DFT results

| Crystal | Symmetry | Case | Method | Remark | Electron affinity χ [eV] | lab value |
|---|---|---|---|---|---|---|
| SnZnSSe | R3m | sheet, 1 layer | HSE06@PBE | doubtful | 3.69 | - |
| rutile TiO2 | P42/mnm | (100) surface, 11.5 Å film | PBE | - | 5.48 | TiO2 (rutile, P42/mnm): electron affinity 3.9 eV (approximate) |
| ordered GaP0.2As0.8 | R3m, #160 | (11-20)-oriented surface, 4.0-Å-thick slab | PBEsol | - | 3.73 | - |
| silica (SiO2) | Pna2_1, #33 | (100)-oriented surface, 10.3-Å-thick slab | PBE | - | 4.64 | SiO2 (phase not stated): electron affinity 0.9 eV |